First-principles data

We ran r²SCAN+rVV10 with HSE06 band edges on carbon at an interstitial site in rock-salt PbSe (dopant-favourable growth limit, μ_C − μ_C(elemental) = 0 eV) (remark: a lower state may be missing; not checked against measurements) and found that its formation energy in the +4 charge state with the Fermi level at the valence band maximum is 4.59 eV, its formation energy in the +3 charge state with the Fermi level at the valence band maximum is 5.29 eV, its formation energy in the +2 charge state with the Fermi level at the valence band maximum is 4.65 eV, its formation energy in the +1 charge state with the Fermi level at the valence band maximum is 4.68 eV, its formation energy in the 0 charge state with the Fermi level at the valence band maximum is 4.77 eV and its formation energy in the -1 charge state with the Fermi level at the valence band maximum is 5.33 eV.